Computed values

bare W(110) versus amorphous Si3N4 with 4.3 NH2 and 4.3 NH per nm², initial uptake of bis(cyclopentadienyl)dimethylhafnium with no inhibitor, precursor at 10 Pa / transition-state theory on optB88-vdW//r2SCAN+rVV10 (no better than guessing on published processes) (remark: r2SCAN+rVV10 missed its lab check on sticking probabilities; first steps on ideal surfaces, not a film's selectivity; one patch of a glass that a learned potential made; the slab has a lower form; this approach missed its lab check on selectivity; uptake on W(110) may be too high) / decadic logarithm of the uptake rate ratio r(W(110))/r(Si3N4) at 150 °C 7.0 / decadic logarithm of the uptake rate ratio r(W(110))/r(Si3N4) at 250 °C 7.0 / decadic logarithm of the uptake rate ratio r(W(110))/r(Si3N4) at 350 °C 7.0